First-principles data

According to r2SCAN+U, CuBO2 (R-3m) has a D_calc of 5.86 g/cm³ and a ΔE vs. competing phases of 697 meV atom⁻¹.

At the r2SCAN level, ZrOS (P213) shows a D_calc of 4.94 g/cm³, a ΔE vs. competing phases of -30 meV atom⁻¹ and an atomisation energy per atom of 6.63 eV/atom. In the lab, it shows a density of 4.87 g/cm³ (cubic).

At the r2SCAN level, ZnAlSiN3 (Cm) shows a D_calc of 4.36 g/cm³, a ΔE vs. competing phases of 48 meV atom⁻¹ and an atomisation energy per atom of 5.16 eV/atom.

According to r2SCAN, orthorhombic SrPbO3 (Pnma) has a D_calc of 7.70 g/cm³, a ΔE vs. competing phases of -21 meV atom⁻¹ and an atomisation energy per atom of 4.53 eV/atom. Measurements on it find a density of 7.828 g/cm³ (perovskite, from unit-cell volume).

At the r2SCAN level, Ga4Hf3Ge2O16 (C2/m) shows a D_calc of 7.11 g/cm³, a ΔE vs. competing phases of 60 meV atom⁻¹ and an atomisation energy per atom of 5.93 eV/atom.

At the r2SCAN+rVV10 level, PbGe2O6 (P-31m) shows a D_calc of 7.73 g/cm³, a ΔE vs. competing phases of 5 meV atom⁻¹ and an atomisation energy per atom of 4.76 eV/atom.

At the r2SCAN level, Ir2Si3Te3 (R-3) shows a D_calc of 8.15 g/cm³, a ΔE vs. competing phases of 5 meV atom⁻¹ and an atomisation energy per atom of 4.82 eV/atom.

According to r2SCAN+rVV10, As4S4 (C2/c) has a D_calc of 3.54 g/cm³, a ΔE vs. competing phases of -8 meV atom⁻¹ and an atomisation energy per atom of 3.23 eV/atom. In experiments on As4S4 (pararealgar, P21/c), the density is 3.5 g/cm³ (from X-ray cell).

According to r2SCAN, KAgTa2Si4O14 (Pc) has a D_calc of 4.64 g/cm³, a ΔE vs. competing phases of 14 meV atom⁻¹ and an atomisation energy per atom of 6.37 eV/atom.

At the r2SCAN level, BiRh3S6 (P-31c) shows a D_calc of 5.59 g/cm³, a ΔE vs. competing phases of 55 meV atom⁻¹ and an atomisation energy per atom of 4.15 eV/atom.

According to r2SCAN, Na3TaNb2O6 (P63/mmc) has a D_calc of 6.77 g/cm³, a ΔE vs. competing phases of 6 meV atom⁻¹ and an atomisation energy per atom of 5.88 eV/atom.

According to r2SCAN, YWO3N (P4_1) has a D_calc of 7.37 g/cm³, a ΔE vs. competing phases of 51 meV atom⁻¹ and an atomisation energy per atom of 6.79 eV/atom.

According to r2SCAN+rVV10, BaSn2P2 (R-3m) has a D_calc of 5.30 g/cm³, an atomisation energy per atom of 3.86 eV/atom and a N(EF) of 0.014 per eV per atom.

According to r2SCAN, Cs6Cu2Si2Te7Se (Pm) has a D_calc of 4.30 g/cm³, a ΔE vs. competing phases of 43 meV atom⁻¹ and an atomisation energy per atom of 3.03 eV/atom.

At the r2SCAN+rVV10 level, (NO)(PF6) (P21) shows a D_calc of 2.77 g/cm³, a ΔE vs. competing phases of -42 meV atom⁻¹ and an atomisation energy per atom of 3.97 eV/atom.

At the r2SCAN level, WOs (P-6m2) shows a D_calc of 20.78 g/cm³, an atomisation energy per atom of 7.91 eV/atom and a N(EF) of 0.702 per eV per atom.

At the r2SCAN level, KZr2SbSe6 (P-31m) shows a D_calc of 4.22 g/cm³, a ΔE vs. competing phases of -15 meV atom⁻¹ and an atomisation energy per atom of 4.29 eV/atom.

According to r2SCAN, RbNbO3 (Cm) has a D_calc of 5.46 g/cm³ and an atomisation energy per atom of 5.84 eV/atom.

According to r2SCAN+U, Ti2O3 (Pbcn) has a D_calc of 4.57 g/cm³. Measurements on Ti2O3 (corundum, R-3c) find a density of 4.574 g/cm³ (298 K, X-ray diffraction).

At the r2SCAN level, Sr2AlRhO6 (Cm) shows a D_calc of 5.65 g/cm³, a ΔE vs. competing phases of 13 meV atom⁻¹, an atomisation energy per atom of 5.38 eV/atom and a N(EF) of 0.26 per eV per atom.

At the r2SCAN+rVV10 level, InSbS3 (Pnma) shows a D_calc of 4.67 g/cm³, a ΔE vs. competing phases of -11 meV atom⁻¹ and an atomisation energy per atom of 3.47 eV/atom.

At the r2SCAN level, InSn5Te4 (I4/mmm) shows a D_calc of 6.48 g/cm³, a ΔE vs. competing phases of 91 meV atom⁻¹, an atomisation energy per atom of 2.94 eV/atom and a N(EF) of 0.44 per eV per atom.

At the r2SCAN level, TaCoZn2 (Fm-3m) shows a D_calc of 11.14 g/cm³, a ΔE vs. competing phases of 366 meV atom⁻¹, an atomisation energy per atom of 3.68 eV/atom and a N(EF) of 0.34 per eV per atom.

According to r2SCAN+rVV10, Pb3Sn (P6_3/m) has a D_calc of 10.40 g/cm³, a ΔE vs. competing phases of 60 meV atom⁻¹, an atomisation energy per atom of 3.13 eV/atom and a N(EF) of 0.51 per eV per atom.